{"formula": "SnSi₁₅", "sg": "Cm", "case": "neutral vacant Si site (site 11 of 15), 48-atom cell, Sn-rich", "xc": "DFT (PBEsol)", "remark": "doubtful", "formation energy [eV]": 1.12}
{"formula": "WMoPt₂", "sg": "Pm", "case": "Re at the Mo position (next to 2 Mo, 8 Pt and 2 W), 1 in 8", "xc": "DFT (PBEsol)", "substitution energy E_sub [eV]": 0.27}
{"formula": "Rh₃P₂", "sg": "C222", "case": "S at the P position, 1 in 12", "xc": "DFT (r2SCAN)", "cell parameter a [Å]": 4.737, "b-axis lattice constant [Å]": 4.739, "c lattice constant [Å]": 6.197, "mean distance between the dopant and its 7 nearest neighbours [Å]": 2.436, "change in average atomic volume [%]": 0.171}
{"formula": "PtAg3", "sg": "Pm-3m", "case": "Ga substituting for Ag, 1 in 24", "xc": "TM", "remark": "doubtful: it includes the strain energy of another functional's geometry", "substitution energy E_sub [eV]": -1.28}
{"formula": "Na3TaS4", "sg": "I-42m", "case": "Ca substituting for Na (site 1 of 2), 1 in 15", "xc": "hybrid DFT (HSE06)", "computed widest band gap in the vicinity of the Fermi level [eV]": 3.428, "total spin moment ms of the cell [Bohr magnetons]": 1, "largest local magnetic moment (spin contribution) [Bohr magnetons]": 0.167}
{"formula": "W₂N₃", "sg": "Cm", "case": "neutral vacant N site (site 2 of 4), 30-atom cell, W-rich", "xc": "vdW-DF2", "remark": "doubtful: it includes the strain energy of another functional's geometry", "formation energy [eV]": 1.47}
{"formula": "Zr₂SnPtSe₈", "sg": "P3m1", "xc": "DFT (r2SCAN)", "computed widest band gap in the vicinity of the Fermi level [eV]": 0.261, "computed highest occupied to lowest unoccupied eigenvalue gap [eV]": 0.261}
{"formula": "NbMoGe4", "sg": "C2/m", "case": "(110) surface, 9.3 Å film", "xc": "DFT (r2SCAN)", "electronic DOS in a window of about ±0.2 eV centered on the Fermi energy [states/eV per atom]": 0.540}
{"formula": "SrB₂C₂", "sg": "I4/mcm", "xc": "hybrid DFT (HSE06)", "hole effective mass (harmonic mean over directions) [m_0]": 0.489, "Hill-averaged shear modulus GH [GPa]": 98.41, "Young's modulus (Voigt–Reuss–Hill average) [GPa]": 237.8, "C11 [GPa]": 390.3, "C12 [GPa]": 199.5, "C13 [GPa]": 21.48}
{"formula": "LiC₂HO₂", "sg": "P-1", "case": "(010) surface, 4.7 Å film", "xc": "DFT (r2SCAN)", "IP [eV]": 6.46}
{"formula": "Nb₂WTiO₈", "sg": "Cmmm", "case": "(100) surface, 10.2 Å film", "xc": "HSEsol", "electronic DOS in a window of about ±0.2 eV centered on the Fermi energy [states/eV per atom]": 0.237}
{"formula": "RbKCd₂As₂", "sg": "P-3m1", "case": "(11-20) surface, 6.8 Å film", "xc": "DFT (r2SCAN)", "IP [eV]": 3.94}
{"formula": "alpha-TeO2", "sg": "P41212", "case": "(101) surface, 8.1 Å film", "xc": "DFT (r2SCAN)", "IP [eV]": 6.29}
{"formula": "Rh₂AgZn₃", "sg": "P4/mmm", "case": "(101) surface, 11.5 Å film", "xc": "DFT (PBEsol)", "electronic DOS in a window of about ±0.2 eV centered on the Fermi energy [states/eV per atom]": 0.396}
{"formula": "BaMnAs₂O₈", "sg": "C2/m", "case": "(100) surface, 12.1 Å film", "xc": "HISS", "remark": "not the ground state", "computed band gap Eg [eV]": 2.81}
{"formula": "Ir₂Ni", "sg": "I4/mmm", "case": "(001) surface, 21.6 Å film", "xc": "DFT (PBEsol)", "electronic DOS in a window of about ±0.2 eV centered on the Fermi energy [states/eV per atom]": 1.384}
{"formula": "Sr₃ScIn₁₂", "sg": "P4/mmm", "xc": "hybrid DFT (HSE06)", "electronic DOS in a window of about ±0.4 eV centered on the Fermi energy [states/eV per atom]": 0.443}
{"formula": "NaLi7", "sg": "Im-3m", "xc": "DFT (r2SCAN)", "mean atomic volume [Å3/atom]": 23.2}
{"formula": "Sc₅Bi₄Se", "sg": "I4/mmm", "xc": "DFT (r2SCAN)", "mean atomic volume [Å3/atom]": 25.8}
{"formula": "CoPd5", "sg": "Cmmm", "case": "(100) surface, 3.8 Å film", "xc": "DFT (r2SCAN)", "net spin moment [μB/atom]": 0.61}
{"formula": "Ga₃Al₃P₄As₂", "sg": "P-4m2", "case": "In at the Ga position (next to 4 As), 1 in 12", "xc": "hybrid DFT (HSE06)", "remark": "doubtful: it includes the strain energy of another functional's geometry", "substitution energy E_sub [eV]": 0.47}
{"formula": "TaAu₄", "sg": "I4/mmm", "xc": "DFT (PBEsol)", "mean atomic volume [Å3/atom]": 17.0}
{"formula": "Pb₂HgS₃", "sg": "C2/m", "xc": "DFT (PBEsol)", "mean atomic volume [Å3/atom]": 24.5}
{"formula": "Mg2SSe", "sg": "I-42d", "case": "(110) surface, 10.2 Å film", "xc": "PBEsol+D3(BJ)", "IP [eV]": 6.26}